Simulation summary

antimony monophosphide (SbP) [R3m, no. 160] | r²SCAN+D4, with independent particles | film's extinction coefficient k at 248 nm 2.44 | film's refractive index n at 248 nm 1.36